Relaxed structures from a DFT study of Ruddlesden-Popper Sr5Ti4O13 with 1 La for Sr and 1 Sc for Ti in 2 formula units; lowest arrangement found, stress-free

They can include metastable forms, forms that only their symmetry keeps from distorting, and reference structures, such as a clean host or a free molecule. Many lattices were held, and may come from another functional. Learned potentials proposed many of the starting structures, and made any amorphous part.

A crystal, started in the Ruddlesden–Popper n = 4 structure (1 La, 26 O, 1 Sc, 9 Sr and 7 Ti atoms), loosely relaxed in PBEsol with the lattice free:
44
Lattice="3.916 3.9093 -0.0007 3.9031 -3.8964 0.0087 -1.9764 -1.9331 -17.9699" pbc="T T T"
Ti 1.949 -1.942 -16.051
O 3.818 -1.588 -16.079
O 1.547 -0.048 -16.071
Sc 1.946 1.963 -16.015
O 0.045 -2.238 -15.828
O 2.304 -3.827 -15.734
La 0.098 -0.059 -14.077
O 2.004 -1.743 -13.971
Sr 3.957 -0.033 -14.048
O 1.763 1.762 -13.941
O 1.921 -3.9 -12.197
O -0.025 -1.89 -12.176
Ti 1.994 -1.977 -12.033
O 3.885 -2 -11.954
Ti 1.983 1.912 -12.02
O 1.972 0.002 -11.907
Sr -0.015 -0.05 -10.272
Sr 3.959 0 -10.281
O 1.824 -2.062 -10.089
O 5.912 -1.82 -10.073
O 3.841 -0.096 -7.831
O 0.077 0.055 -7.828
Sr 5.82 -1.96 -7.615
Sr 1.949 -1.936 -7.625
Ti 3.866 -3.891 -5.879
Ti 3.876 0.019 -5.904
O 5.861 0.001 -5.93
O 3.903 1.937 -5.95
O 3.908 -1.961 -5.772
O 1.958 -0.017 -5.79
Sr 1.903 -1.928 -3.89
Sr 5.818 -1.92 -3.886
O -0.071 -0.137 -3.931
O 4.005 0.089 -3.914
O 3.809 -1.962 -2.101
O 1.965 0.076 -2.077
Ti 3.848 -3.866 -1.961
Ti 3.858 0.032 -2
O 5.863 -0.105 -1.888
O 4.004 1.927 -1.859
O 0.119 0.112 -0.081
Sr 5.826 -1.935 -0.042
O 3.818 -0.167 0.005
Sr 5.832 1.982 -0.046

A crystal, started in the Ruddlesden–Popper n = 4 structure (1 La, 26 O, 1 Sc, 9 Sr and 7 Ti atoms), loosely relaxed in PBEsol with the lattice free:
44
Lattice="3.9105 3.9033 0.0008 3.8995 -3.8922 0.0093 -1.9786 -1.9322 -18.0136" pbc="T T T"
Sr 0.06 -3.886 -17.99
Sr 0.058 0.009 -18.004
O 3.907 -1.815 -16.156
O 1.887 0.059 -16.18
Ti 2.014 -1.937 -16.07
Ti 2.018 1.959 -16.066
O 2.032 -3.839 -15.973
O 0.002 -1.974 -16.007
Sr 0.052 0.021 -14.161
Sr 3.954 0.023 -14.154
O 5.779 -1.973 -14.135
O 2.024 -1.793 -14.141
O 1.952 -3.843 -12.27
O 0.007 -1.897 -12.266
Ti 1.988 -1.912 -12.152
Ti 1.994 1.981 -12.152
O 3.913 -1.894 -12.129
O 1.974 0.055 -12.123
Sr 0.01 0.031 -10.423
Sr 3.949 0.057 -10.416
O 1.888 -1.961 -10.229
O 5.926 -1.814 -10.224
O 4.015 -3.755 -8.01
O 3.883 -0.059 -7.91
Sr 1.958 -1.863 -7.759
Sr 5.833 -1.893 -7.752
Sc 3.932 -3.84 -5.963
Ti 3.939 0.052 -5.99
O 5.823 0.352 -5.937
O 3.602 1.939 -5.935
O 2.052 -0.233 -5.789
O 4.283 -1.834 -5.681
Sr 2.005 -1.93 -3.933
O -0.096 -0.128 -3.852
O 3.987 0.211 -3.87
La 2.073 1.979 -3.939
O 3.726 -1.896 -2.081
O 1.977 0.318 -2.077
Ti 0.087 -0.009 -1.955
Ti 3.987 -0.008 -1.97
O 5.882 -0.21 -1.898
O 4.166 2.002 -1.821
O 3.996 -3.729 -0.005
O 3.835 -0.06 -0.016

A crystal, started in the Ruddlesden–Popper n = 4 structure (1 La, 26 O, 1 Sc, 9 Sr and 7 Ti atoms), relaxed in PBEsol with the lattice free:
44
Lattice="3.9087 3.9031 0.0011 3.8986 -3.893 -0.0083 -1.9377 -1.9732 -18.008" pbc="T T T"
O 2.35 -3.79 -16.303
O 0.071 -2.237 -16.194
Sc 5.864 -1.895 -16.06
Ti 1.962 -1.906 -16.011
O 3.839 -1.546 -16.023
O 1.559 -0.016 -16.044
Sr 3.876 -3.832 -14.088
O 1.894 -2.024 -14.104
Sr 3.879 0.073 -14.078
O 5.94 -1.802 -14.02
O 3.898 -1.93 -12.169
O 1.981 0.034 -12.196
O 0.011 -1.878 -12.052
Ti 1.93 -1.894 -12.063
Ti 5.836 -1.877 -12.104
O 1.919 -3.846 -12.032
Sr 3.911 -3.828 -10.356
Sr 3.872 0.047 -10.349
O 5.813 -1.98 -10.141
O 2.012 -1.836 -10.141
O 3.825 -3.901 -7.89
O 3.949 0.127 -7.881
Sr 1.946 -1.929 -7.685
Sr 5.885 -1.895 -7.696
Ti 3.929 -3.868 -5.963
O 3.914 -1.894 -5.994
O 1.944 0.031 -5.974
Ti 3.93 0.023 -5.948
O 5.848 0.071 -5.852
O 3.889 2.005 -5.841
O 3.95 -3.73 -3.976
Sr 1.998 -1.941 -3.97
O 3.799 -0.026 -3.965
Sr 2 1.958 -3.961
O 5.838 -0.181 -2.085
O 4.113 2.018 -2.148
Ti 0.047 0.006 -2.031
Ti 3.948 0.007 -2.01
O 3.688 -1.879 -1.913
O 1.934 0.323 -1.907
O 7.666 -0.089 -0.136
O 3.947 0.221 -0.102
Sr 1.97 -1.918 -0.032
La 2.033 1.986 -0.017

A crystal, started in the Ruddlesden–Popper n = 4 structure (1 La, 26 O, 1 Sc, 9 Sr and 7 Ti atoms), relaxed in r2SCAN+rVV10 with the lattice free:
44
Lattice="3.9076 3.9034 0 3.901 -3.8968 -0.0038 -1.9452 -1.9601 -18.0884" pbc="T T T"
O 2.348 -3.786 -16.309
O 0.069 -2.243 -16.208
O 1.555 -0.012 -16.172
Ti 1.955 -1.899 -16.081
Sc 5.859 -1.893 -16.126
O 3.834 -1.548 -16.144
O 1.93 -1.956 -14.165
Sr 3.889 -3.841 -14.147
O 5.884 -1.846 -14.078
Sr 3.891 0.061 -14.139
O 3.894 -1.926 -12.187
Ti 5.846 -1.889 -12.159
O 1.979 0.042 -12.209
O 1.918 -3.841 -12.133
O 0.006 -1.871 -12.146
Ti 1.941 -1.898 -12.122
Sr 3.904 -3.841 -10.395
Sr 3.89 0.052 -10.391
O 1.97 -1.869 -10.191
O 5.839 -1.928 -10.187
O 3.872 -3.87 -7.915
O 3.918 0.084 -7.91
Sr 1.948 -1.906 -7.722
Sr 5.866 -1.895 -7.731
Ti 3.913 -3.852 -5.98
O 3.92 -1.895 -5.972
O 1.946 0.029 -5.956
Ti 3.915 0.044 -5.97
O 5.851 0.078 -5.911
O 3.883 2.006 -5.903
O 3.915 -3.792 -3.989
Sr 1.972 -1.912 -3.987
Sr 5.875 -1.907 -3.988
O 3.859 0.013 -3.981
O 4.113 2.011 -2.098
Ti 3.926 -3.86 -2.042
O 3.684 -1.887 -1.977
O 5.842 -0.191 -2.039
Ti 3.928 0.038 -2.021
O 1.939 0.317 -1.966
O 7.741 -0.024 -0.134
O 3.914 0.14 -0.101
Sr 1.96 -1.902 -0.036
La 5.895 -1.892 -0.024

A crystal, started in the Ruddlesden–Popper n = 4 structure (1 La, 26 O, 1 Sc, 9 Sr and 7 Ti atoms), relaxed in LDA with the lattice free:
44
Lattice="3.8682 3.8626 0.0005 3.8578 -3.8523 -0.0078 -1.9173 -1.9502 -17.866" pbc="T T T"
O 2.34 -3.752 -16.145
O 0.069 -2.238 -16.04
Ti 1.938 -1.883 -15.887
Sc 5.802 -1.875 -15.929
O 3.8 -1.514 -15.914
O 1.523 -0.015 -15.936
Sr 3.839 -3.797 -13.973
O 1.886 -1.98 -13.986
Sr 3.848 0.067 -13.963
O 5.859 -1.793 -13.909
O 3.855 -1.913 -12.061
O 1.965 0.039 -12.086
O 1.891 -3.803 -11.95
Ti 1.919 -1.879 -11.973
Ti 5.783 -1.865 -12.006
O 0.006 -1.85 -11.967
Sr 3.869 -3.793 -10.274
Sr 3.84 0.045 -10.267
O 5.758 -1.942 -10.054
O 1.979 -1.824 -10.055
O 3.802 -3.857 -7.834
O 3.904 0.11 -7.825
Sr 1.926 -1.899 -7.631
Sr 5.817 -1.872 -7.639
Ti 3.877 -3.816 -5.918
O 3.887 -1.879 -5.935
O 1.931 0.019 -5.914
Ti 3.88 0.037 -5.905
O 5.795 0.076 -5.817
O 3.845 1.979 -5.805
O 3.902 -3.716 -3.947
Sr 1.967 -1.9 -3.947
O 3.784 -0.023 -3.936
Sr 1.967 1.954 -3.94
O 5.786 -0.211 -2.05
O 4.095 1.984 -2.112
Ti 3.887 -3.817 -2.023
Ti 3.893 0.038 -1.999
O 3.633 -1.872 -1.92
O 1.924 0.329 -1.912
O 7.618 -0.069 -0.132
O 3.902 0.179 -0.093
Sr 1.94 -1.885 -0.035
La 1.988 1.985 -0.024
